{"compound": "vacancy-compensated Yb-doped Pca2₁ HfO2, Yb on 6.25% of cation sites and vacancies on 1.56% of O sites", "system": "stress-free, one Hf30Yb2O63 SQS, homogeneous ferroelectric reversal along the tetragonal-mediated path", "method": "r2SCAN meta-GGA", "remark": "the same calculation in r2SCAN+rVV10 missed its lab check; the tetragonal structure is distorted; real films switch at far lower fields", "intrinsic switching field from the maximum slope of the energy path, forward [MV/cm]": 16.9, "intrinsic coercive field for backward switching, from the steepest slope of the energy path [MV/cm]": 16.2}